DFT results

We ran r2SCAN on HSE06 geometries on a nearest-neighbor Ge_Al–Hf_Al pair in corundum (Al₂O₃) (charge +1, spin 1/2, about C3 symmetry, nucleus: Ge with 3 O at 1.83 Å, part of the defect and with the most spin) (remark: this charge is never the stable one) and found that its e²qQ/h of ⁷³Ge is 15.9 MHz and its Voronoi spin population of the atom is 0.398 electrons.
When a nearest-neighbor Ge_Zr–Ti_Zr pair in monoclinic ZrO₂ (charge +1, spin 1/2, about C1 symmetry, nucleus: Ge with 5 O at 1.86 to 1.97 Å, part of the defect, 2.82 Å from the atom with the most spin) is calculated with DD-PBE0 on HSE06 geometries (remark: a lower, rearranged state exists), the e²qQ/h of ⁷³Ge is -25.2 MHz and the Voronoi spin population of the atom is -0.005 electrons.
When an Al_Ge center in α-quartz GeO₂ (#152) (charge 0, spin 1/2, about C1 symmetry, nucleus: Ge with 4 O at 1.72 to 1.75 Å, 3.97 Å from the atom with the most spin) is calculated with r2SCAN on HSE06 geometries (remark: HSE06, which gave the structure, may spread the hole too far), the e²qQ/h of ⁷³Ge is 15.1 MHz and the Voronoi spin population of the atom is -0.002 electrons.
We ran DD-PBE0 on HSE06 geometries on a nearest-neighbor Ge_Si–Ge_Si pair in beta-Si₃N₄ (#176) (charge -1, spin 1/2, about C1 symmetry, nucleus: Ge with 4 N at 1.87 to 1.93 Å, part of the defect and with the most spin) (remark: this charge is never the stable one; the sign means little, as η is near 1) and found that its e²qQ/h of ⁷³Ge is 25.3 MHz.
We ran PBEsol on HSE06 geometries on a nearest-neighbor F_O–Ge_La pair in hexagonal La₂O₃ (#164) (charge -1, spin 1/2, on the O site with 4 La at a mean 2.39 Å, about C1 symmetry, nucleus: Ge with 2 O at 1.93 to 1.99 Å and 1 La at 3.24 Å, part of the defect and with the most spin) (remark: this charge is never the stable one; the sign means little, as η is near 1) and found that its e²qQ/h of ⁷³Ge is 37.3 MHz.
We ran PBEsol on HSE06 geometries on a nearest-neighbor Ge_Si–Zr_Si pair in α-quartz SiO₂ (#154) (charge -1, spin 1/2, about C1 symmetry, nucleus: Ge with 4 O at 1.80 to 1.95 Å, part of the defect and with the most spin) (remark: a lower, rearranged state exists) and found that its e²qQ/h of ⁷³Ge is 32.3 MHz and its Voronoi spin population of the atom is 0.494 electrons.